Calculated properties

ordered Sb<sub>2</sub>Se<sub>1.5</sub>Te<sub>1.5</sub> (010) (Immm), 12.1 Å thin film / PBEsol / calculated band gap: 0.00 eV; vs experiment: bulk Sb2Se1.5Te1.5 (alloy): optical gap = 0.09 eV (optical properties)
Cu<sub>2</sub>SnBi (10-10) (P-3m1), 11.0 Å thin film / PBEsol / calculated band gap: 0.00 eV
LiTaNb<sub>2</sub>O<sub>8</sub> (P-1) / HSE06 / calculated band gap: 4.81 eV
FrAgF<sub>5</sub> (C2/m) / HSE06 / calculated band gap: 0.00 eV
GaAlNAs (Pmn21), (100) surface, 3.5 Å film / HISS / calculated band gap: 3.08 eV
HfAgZn, film with its surfaces parallel to the (11-20) planes, thickness ~9 Å, Mg replacing the outermost Ag atoms / HSE06 / calculated band gap: 0.00 eV
ordered GaP<sub>0.8</sub>Sb<sub>0.2</sub> (100) (I-4), 4.4 Å thin film / HSE06 / calculated band gap: 0.00 eV
LaRhSi<sub>2</sub> (P2<sub>1</sub>/m) / HSEsol+SOC / calculated band gap: 0.00 eV; vs experiment: LaRhSi2 (oC16 (CeNiSi2 type), Cmcm): band gap = 0 eV (a metal, no gap)
CaLa2Zn (Immm), (001) surface, 12.3 Å film / HSEsol+SOC / calculated band gap: 0.00 eV
KScSe2 (R3m), (11-20) surface, 13.8 Å film / HSE12s / calculated band gap: 2.51 eV
MgTe (P42/mnm), (100) surface, 3.9 Å film / PBEsol / calculated band gap: 2.73 eV; vs experiment: bulk MgTe (phase not stated): band gap = 3.5 eV (approximate)
LaTaN<sub>2</sub>O (110) (Pmc2<sub>1</sub>), 9.9 Å thin film / vdW-DF3-opt2 / calculated band gap: 1.86 eV; vs experiment: bulk LaTaN2O (perovskite): optical gap = 2.0 eV (powder, from absorption onset wavelength, diffuse reflectance)
BaPdInSn<sub>2</sub>, film with its surfaces parallel to the (100) planes, thickness: approx. 10 Å, indexing: ordered cell, substitution: Al for outermost In / HSE12s+SOC / calculated band gap: 0.00 eV
MgPdF<sub>6</sub> (10-10) (R-3), 5.8 Å thin film / r2SCAN+D3(BJ)-ATM / calculated band gap: 0.00 eV
La2SeSTe4 (Pm, #6) / optB88-vdW / calculated band gap: 0.00 eV
Sr<sub>3</sub>PbO<sub>4</sub> (Pm-3m) / HSE06 / calculated band gap: 2.17 eV